At the transition-state theory on HSE06-D3(BJ)//r²SCAN+rVV10 level, the reaction [C11H19O2]* + HfCp(NMe2)3 → NMe2* + [C11H19O2]Hf(C5H5)(NMe2)2 (HfCp(NMe2)3 = (cyclopentadienyl)tris(dimethylamido)hafnium) at a full inhibitor layer of 2,2,6,6-tetramethyl-3,5-heptanedione (enol) (bound by Hthd + OH* → C11H19O2* + H2O; 1.4 per nm²) on amorphous SiO2 with 4.1 OH per nm² (1.45 nm² cell, gas at 10 Pa) (remark: not checked against measurements; from a constrained structure, not a true saddle; one patch of a glass that a learned potential made; the reference layer relaxed to a lower form; the slab has a lower form; with estimated vibrations) shows a log10 of the rate constant of the reaction from the adsorbed state in s⁻¹ (250 °C) of -34.0.
At the transition-state theory on optB88-vdW//r²SCAN+rVV10 level, the reaction N-H* + MoOF4 → N-MoF4(OH)* on a-Si3N4 surface bearing 4.3 NH2 groups and 4.3 NH groups per nm² (1.16 nm² surface unit cell, gas-phase pressure of 10 Pa) (remark: r2SCAN+rVV10 missed its lab check on sticking probabilities; a higher saddle may lie on the way; an electron probably moves on adsorption; its edge-sharing tetrahedra may be unusually reactive; one patch of a glass that a learned potential made; the saddle may be that of another motion; the slab has a lower form; with estimated vibrations) shows a log10 of the rate constant of the reaction from the adsorbed state in s⁻¹ (250 °C) of 0.8.
At the transition-state theory on rev-vdW-DF2//r²SCAN+rVV10 level, the reaction [C2H5O]* + Ru(tmm)(CO)3 → [C2H5O]Ru(tmm)(CO)2* + CO (Ru(tmm)(CO)3 = tricarbonyl(trimethylenemethane)ruthenium) at a full inhibitor layer of ethanol (bound by EtOH → C2H5O* + ½ H2; 5.9 per nm²), less one molecule per cell, on bare Mo(110) (1.54 nm² cell, gas at 10 Pa) (remark: not checked against measurements; a lower path may exist; from a constrained structure, not a true saddle; the reference layer relaxed to a lower form; the top may be a constrained point on the way into the layer; with estimated vibrations) shows a log10 of the rate constant of the reaction from the adsorbed state in s⁻¹ (250 °C) of 4.2.
At the transition-state theory on ωB97M-V//r²SCAN+rVV10 level, the reaction Ru(CO)3(tmm·H)* + H2 → Ru(CO)2(tmm·H)(H2)* + CO on O-Ru(CO)3(tmm·H)* on amorphous TiO2 (4.1 OH nm⁻²) formed by chemisorption of Ru(tmm)(CO)3 at a surface O-H site (1.46 nm² surface unit cell, gas-phase pressure of 10 Pa) (remark: not checked against measurements; a lower path may exist; one patch of a glass that a learned potential made; with estimated vibrations) shows a log10 of the rate constant of the reaction from the adsorbed state in s⁻¹ (250 °C) of -2.6.
At the transition-state theory on rev-vdW-DF2//r²SCAN+rVV10 level, the reaction O-[C6H15Si]* + MoO2Cl2 → O-MoOCl2(O[C6H15Si])* at a full inhibitor layer of butyl(dimethylamino)dimethylsilane (bound by SiMe2(nBu)(NMe2) + H* → SiC6H15* + C2H7N; 2.7 per nm²), less one molecule per cell, on amorphous Al2O3 with 7.2 OH per nm² (1.11 nm² cell, gas at 10 Pa) (remark: not checked against measurements; an unconfirmed saddle; one patch of a glass that a learned potential made; the reference layer relaxed to a lower form; the slab has a lower form; with estimated vibrations) shows a log10 of the rate constant of the reaction from the adsorbed state in s⁻¹ (400 °C) of 4.4.
According to transition-state theory on rev-vdW-DF2//r²SCAN+rVV10, the reaction Ru(chd)(CO)3 → C9H7O3Ru* + H* (by C-H scission; Ru(chd)(CO)3 = tricarbonyl(1,3-cyclohexadiene)ruthenium) at a full inhibitor layer of (dimethylamino)trimethylsilane (bound by SiMe3(NMe2) → SiC5H14N* + ½ H2; 1.9 per nm²) on clean (0001) facet of Ru (1.57 nm² surface unit cell, gas-phase pressure of 10 Pa) (remark: not checked against measurements; from a constrained structure, not a true saddle; the inhibitors move aside, over an unknown barrier; the top may be a constrained point on the way into the layer; with estimated vibrations) has a log10 of the rate constant of the reaction from the adsorbed state in s⁻¹ (250 °C) of 0.4.
At the transition-state theory on rev-vdW-DF2//r²SCAN+rVV10 level, the reaction Zr(NMe2)4 → Zr(NMe2)3* + NMe2* (Zr(NMe2)4 = tetrakis(dimethylamido)zirconium) on clean (0001) facet of Co (0.84 nm² surface unit cell, gas-phase pressure of 10 Pa) (remark: this method missed its lab check on sticking probabilities; crowded by its periodic images) shows a log10 of the rate constant of the reaction from the adsorbed state in s⁻¹ (250 °C) of 8.0.
According to transition-state theory on HSE06-D3(BJ)//r²SCAN+rVV10, the reaction Ru(cymene)(chd) → Ru(cymene)* + chd (Ru(cymene)(chd) = (1,3-cyclohexadiene)(p-cymene)ruthenium) on amorphous HfO2 with 6.7 OH per nm² (1.19 nm² cell, gas at 10 Pa) (remark: r2SCAN+rVV10 missed its lab check on sticking probabilities; a lower path may exist; crowded by its periodic images; one patch of a glass that a learned potential made; with estimated vibrations) has a log10 of the rate constant of the reaction from the adsorbed state in s⁻¹ (250 °C) of -20.1.
According to transition-state theory on rev-vdW-DF2//r²SCAN+rVV10, the reaction Hf(NMe2)4 → Hf(NMe2)3* + NMe2* (Hf(NMe2)4 = tetrakis(dimethylamido)hafnium) at a full inhibitor layer of methanesulfonic acid (bound by MeSO3H → CH3SO3* + ½ H2; 6.1 per nm²), less one molecule per cell, on bare W(110) (1.48 nm² cell, gas at 10 Pa) (remark: not checked against measurements; a lower path may exist; from a constrained structure, not a true saddle; its electronic state is in doubt; the inhibitors move aside, over an unknown barrier; with estimated vibrations) has a log10 of the rate constant of the reaction from the adsorbed state in s⁻¹ (250 °C) of -25.4.
According to transition-state theory on optB88-vdW//r²SCAN+rVV10, the reaction HfCp(NMe2)3 → Hf(C5H5)(NMe2)2* + NMe2* (HfCp(NMe2)3 = (cyclopentadienyl)tris(dimethylamido)hafnium) at a full inhibitor layer of pyrrole (bound by pyrrole → C4H4N* + ½ H2; 4.0 per nm²) on clean (111) facet of Cu (1.48 nm² surface unit cell, gas-phase pressure of 10 Pa) (remark: not checked against measurements; an unconfirmed saddle; the inhibitors move aside, over an unknown barrier; with estimated vibrations) has a log10 of the rate constant of the reaction from the adsorbed state in s⁻¹ (250 °C) of -3.0.
According to transition-state theory on HSE06-D3(BJ)//r²SCAN+rVV10, the reaction [C2H5O]* + MoO2Cl2 → Cl* + [C2H5O]MoO2Cl at a full inhibitor layer of ethanol (bound by EtOH + OH* → C2H5O* + H2O; 3.4 per nm²), less one molecule per cell, on native oxide of tungsten, modeled as amorphous WO3 with 4.1 OH per nm² (1.46 nm² surface unit cell, gas-phase pressure of 10 Pa) (remark: not checked against measurements; from a constrained structure, not a true saddle; one patch of a glass that a learned potential made; the true top may be higher; with estimated vibrations) has a log10 of the rate constant of the reaction from the adsorbed state in s⁻¹ (400 °C) of 4.7.
According to transition-state theory on rev-vdW-DF2//r²SCAN+rVV10, the reaction phenol → C6H5O* + H* (by C-H scission, with the H going to the surface's N) on TiN (100), bare (1.16 nm² surface unit cell, gas-phase pressure of 10 Pa) (remark: this method missed its lab check on sticking probabilities; with estimated vibrations) has a log10 of the rate constant of the reaction from the adsorbed state in s⁻¹ (250 °C) of 1.1.